GaSbSe in P-3m1 / r²SCAN+rVV10 / shear modulus 17 GPa / Young's modulus 43 GPa
Ta2Ni3Si in P63/mmc / r²SCAN / shear modulus 131 GPa / Young's modulus 333 GPa
Hf1 Te1 in No. 129 / r²SCAN+D4 / shear modulus 33 GPa / Young's modulus 81 GPa
Al8 Nb3 O48 Ta5 Ti8 in No. 8 / r²SCAN / shear modulus 115 GPa / Young's modulus 293 GPa
B1 Hf3 P3 Sc2 in No. 193 / GGA-PBEsol / shear modulus 105 GPa / Young's modulus 255 GPa
orthorhombic SrCuO2 / r²SCAN+U / shear modulus 48 GPa / Young's modulus 125 GPa
Sc2ZrN3 in P-3m1 / r²SCAN / shear modulus 174 GPa / Young's modulus 416 GPa
As1 S4 Th6 in No. 12 / r²SCAN / shear modulus 41 GPa / Young's modulus 107 GPa
Ge2 Hf1 Ni1 O7 in No. 1 / r²SCAN / shear modulus 59 GPa / Young's modulus 150 GPa
As2 Cd1 P2 Zn1 in No. 20 / r²SCAN / shear modulus 30 GPa / Young's modulus 77 GPa
Ca2 Na1 O4 Sc1 in No. 65 / r²SCAN / shear modulus 82 GPa / Young's modulus 199 GPa
ScMo2C2H in No. 44 / r²SCAN / shear modulus 104 GPa / Young's modulus 259 GPa
As1 Si1 in No. 160 / r²SCAN+D4 / shear modulus 26 GPa / Young's modulus 64 GPa
Al2 O7 Si2 in No. 12 / r²SCAN / shear modulus 76 GPa / Young's modulus 202 GPa
Cl4 Zr5 in No. 164 / r²SCAN / shear modulus 16 GPa / Young's modulus 42 GPa
Bi2 Sb2 Sn1 in No. 164 / r²SCAN / shear modulus 14 GPa / Young's modulus 36 GPa
BaZr2CoNiBiSb2 in P3m1 / r²SCAN / shear modulus 48 GPa / Young's modulus 119 GPa
Cs2 Mg1 Mo4 O16 Ti1 in No. 2 / r²SCAN / shear modulus 16 GPa / Young's modulus 33 GPa
InAs2Se6 in C2/c / r²SCAN+rVV10 / shear modulus 8 GPa / Young's modulus 20 GPa
NbTe3 in Cmcm / r²SCAN+rVV10 / shear modulus 26 GPa / Young's modulus 65 GPa
Br4 Ge1 in No. 215 / r²SCAN+rVV10 / shear modulus 4 GPa / Young's modulus 9 GPa
C1 Ta2 in No. 58 / r²SCAN / shear modulus 152 GPa / Young's modulus 384 GPa
Ag2 As6 Si3 Sn2 in No. 121 / r²SCAN / shear modulus 29 GPa / Young's modulus 74 GPa
C3 Sc1 Ta2 in No. 71 / r²SCAN / shear modulus 217 GPa / Young's modulus 519 GPa
Mg1 Na2 Te2 in No. 72 / r²SCAN+rVV10 / shear modulus 9.8 GPa / Young's modulus 25.6 GPa
Cu3Sn2Si3P6 in I-43m / GGA-PBEsol / shear modulus 50 GPa / Young's modulus 126 GPa
O3 Sc1 Y1 in No. 185 / r²SCAN / shear modulus 76 GPa / Young's modulus 197 GPa
ZrV2O7 in R-3 / r²SCAN / shear modulus 17 GPa / Young's modulus 37 GPa
As1 Cd1 Ga1 S1 in No. 31 / r²SCAN+rVV10 / shear modulus 30 GPa / Young's modulus 79 GPa
Br3 O1 Ta1 in No. 12 / r²SCAN / shear modulus 11 GPa / Young's modulus 27 GPa
Ag1 Al1 Ga1 Na1 O4 in No. 7 / r²SCAN+rVV10 / shear modulus 33 GPa / Young's modulus 90 GPa
Be1 Ga1 N1 S1 in No. 29 / r²SCAN / shear modulus 90 GPa / Young's modulus 221 GPa